First-principles data

According to PBEsol, Bi solute atom in the Σ7 (321)/[-111] symmetric tilt GB in face-centred cubic Al (solute coverage of one atom per 1.19 nm²) (remark: the same calculation in r2SCAN missed its lab check) has a segregation energy at the most stable site, relative to a substitutional site in bulk Al (negative = favorable segregation) of -1.06 eV.